ScPdCoIn (F-43m) / GAM / E_form: -0.4 eV/atom